Calculated properties

formula & system & theory & remark & result \\
\hline
NiAl(110)/Si/NiAl(110) sandwich (CsCl-type NiAl, 6.9 Si atoms per nm²) & bottom layer named first, in-plane close-packed directions parallel & PBEsol + Landauer transport & the same calculation in r2SCAN missed its lab check on sharp joins of pure metals; an idealized interface; a lower structure may exist & AR 0.594 fΩ m²; electron reflection coefficient R (mean) 38.0 %; Landauer conductance per unit area 0.6397 ×10¹⁵ S/m² \\
first intermediate in the aqueous cleavage of the Si-O bond of Si(OSiH3)2F-OSiH3 (a cluster model of SiO2) by water (helped by H3PO4) & 3 further explicit waters, etchant at 1 mol/L, associative path; at this point: adduct & B3LYP-D4/C-PCM & - & r(Si–O_leaving) 1.665 Å \\
clean (0001) surface of ruthenium & reaction RuCpEt(CO)2 → C9H9O2Ru* + H* (by C-H scission; RuCpEt(CO)2 = dicarbonyl(cyclopentadienyl)(ethyl)ruthenium) at a full inhibitor layer of butanethiol (bound by BuSH → C4H9S* + ½ H2; 5.7 per nm²), less one molecule per cell,, supercell area 1.57 nm², p_gas = 10 Pa & transition-state theory on r²SCAN+rVV10 & not checked against measurements; an unconfirmed saddle; assumes that the H is carried off; with estimated vibrations & log₁₀ of the net reaction rate per surface site (s⁻¹) at 150 °C, side reactions ignored -10.0; log₁₀ of the net reaction rate per surface site (s⁻¹) at 250 °C, side reactions ignored -8.7; log₁₀ of the net reaction rate per surface site (s⁻¹) at 350 °C, side reactions ignored -7.7 \\
bare Pnma-NiSi(010) (shortest cell edge along b) & surface Ni atom (bonded to 4 Si, and to Ga of the adsorbate; 0.1 Å below the adsorbate-free surface's top heavy atom) beside reacted GaMe3 (split into CH3Ga (on Ni and Si) and 2 × CH3 (on Si)), surface concentration Γ = 0.89 nm⁻² & r²SCAN ΔSCF on r²SCAN+rVV10 geometries & its lab check passed, but had no case like this; the thin slab distorts; the surface is metastable, as it has a lower form; its calibration, in a metal, may not carry over; other products may be lower & Ni 2p3/2 binding energy (referenced to the Fermi level, calibrated to one measured line) 853.17 eV \\
α-AlF3(01-12) + 1 AlF3 & ligand transfer F* + NbCl5 → Cl* + NbFCl4, which hands Cl to the added Al atom (originally bonded to 5 F), 1.92 nm^2 surface supercell & transition-state theory on r²SCAN+rVV10 & this method missed its lab check on barriers; a higher saddle may lie on the way; a lower path may exist; the barrier may be largely the molecule's release from another site; the products lie above the transition state & lg(k/s⁻¹) at 150 °C, reactant already adsorbed -6.0; lg(k/s⁻¹) at 250 °C, reactant already adsorbed -2.4; lg(k/s⁻¹) at 350 °C, reactant already adsorbed 0.1 \\
amorphous indium-gallium oxide (2:1 In:Ga) & Ga atom (bonded to 4 O; to 5 O without the defect; 2.23 Å from the defect) at an O vacancy (charge +2; the missing O was bonded to 2 In and 2 Ga; nearest metals Ga at 2.2 Å, In at 2.6 Å, In at 2.7 Å, Ga at 2.7 Å and Ga at 3.4 Å) & r²SCAN & not checked against measurements; a learned potential made the glass; without the cell's charged background, about 0.2 eV higher per unit of positive charge; with the core hole its sign may differ & initial-state Ga 1s core-level shift (CLS) from the mean Ga binding energy in the defect-free film 0.04 eV; initial-state ΔBE(Ga 1s) vs. the same atom without the defect 0.39 eV \\
bare W(110) & reaction triazole → C2H2N3* + H* (by C-H scission; triazole = 1,2,4-triazole), 1.13 nm² cell, gas at 10 Pa & transition-state theory on r²SCAN+rVV10 & this method missed its lab check on sticking probabilities; a higher saddle may lie on the way; an upper limit; no saddle was found & log10 of the reaction probability per surface collision at 250 °C 0.0 \\
amorphous indium-gallium oxide (3:1 In:Ga) & O atom (bonded to 3 In and 1 Ga at 2.10 to 2.19 Å), melt-quench model no. 4, without defects & LAK on r²SCAN geometries & such values missed their lab check; a learned potential made the glass & C_Q(¹⁷O) -1.33 MHz \\
GeH2I⁺ + H + 2e⁻ channel in electron ionization of gaseous GeH3I & - & B2GP-PLYP-D3(BJ)//ωB97X-D3(BJ) & not checked against measurements & reaction threshold energy from thermochemistry at 0 K 10.99 eV \\
Chevrel-phase TlMo6Se8 & r2SCAN-relaxed structure & r²SCAN & - & specific Sharvin conductance, (0001) plane 0.169 ×10¹⁵ S/m²; specific Sharvin conductance, (10-10) plane 0.150 ×10¹⁵ S/m²; specific Sharvin conductance, (11-20) plane 0.149 ×10¹⁵ S/m²; specific Sharvin conductance, (10-11) plane 0.152 ×10¹⁵ S/m² \\
reaction Pt(acac)2* → Pt(CH3C(O)CHC(CH2)O)(acac)* + H* on Si-terminated PtSi(011) (axes b < a < c) & acac: acetylacetonate & rev-vdW-DF2 & this method puts whole depositions too far uphill & surface reaction energy ΔE, each adsorbate in its own cell -2.68 eV \\
interstitial Sn in amorphous Si3N4 & charge state +4, EF at midgap, averaged over the lowest-energy site of each cell & r²SCAN & not checked against measurements; a learned potential made the glass; charge or spin leaves the guest in some cells; an electronic state is unsure; the guest binds to a flaw of the glass in some cells & solution energy relative to bulk Sn 6.93 eV; E_sol (ref. free Sn atom) 3.80 eV \\
amorphous SiO2 with a surface OH concentration of 4.1 per nm² & reaction O-SiMe2(NMe2)* + H2O → O-SiMe2(OH)* + HNMe2 (co-reactant's ligand exchange; following O-H* + SiMe2(NMe2)2 → O-SiMe2(NMe2)* + HNMe2; the grafted Si is bonded to one O of the surface), periodic surface cell, 1.45 nm² & ωB97M-V//r²SCAN+rVV10 with a CCSD(T) cluster correction & not checked against measurements; one patch of a glass that a learned potential made & E_ads of the unreacted molecule (negative = bound) -0.51 eV; reaction energy from separated reactants to separated products -0.41 eV; energy change from separated reactants to products still adsorbed on the surface -0.76 eV; E_des of the gaseous product 0.35 eV \\
H_i in a-In-Ga-Zn-O (In:Ga:Zn = 2:1:2) & structure 1, 161 atoms per cell, EF = EC, μ = ½E(H2) & DD-PBE0 & a learned potential made the glass; not checked against measurements; includes a lasting rearrangement of the glass & formation energy E_f at the most favorable site for OH with two neighboring trapped electrons at charge -1 0.01 eV \\
methyl-terminated OSG (SiCOH) with Me/Si = 1.0 (Si22C22O33H66 cell) & one HF molecule, at the limiting aperture of a single model cell, centered 1.32 Å from the closest atom of the undeformed glass, with a nearest contact of 1.54 Å from diffusant H to network O & transition-state theory on r²SCAN+rVV10 & not checked against measurements; the glass is a bond-switching model; may hold only below about 10^3 Pa; a lower path may be missing; uncertain by an order of magnitude or more; a real film may be far more permeable & log10 of that cell's dilute-gas permeability in mol/(m s Pa) at 25 °C -12.9 \\
amorphous phase of InGaZnO4 (270 K/ps quench) & H on metal at an O vacancy holding one H (charge -1; with two electrons trapped on metals) & HSE06 on r²SCAN geometries & such values missed their lab check, which had only other elements; a learned potential made the glass; most sites may ionize in a larger cell; some sites aren't minima in HSE06; most sites include a lasting rearrangement of the glass; most sites are probably less stable than at charge +1 & size of the quadrupole coupling C_Q of ²H (mean over the 4 sites where it's bonded to 1 In and 1 Ga) 0.074 MHz \\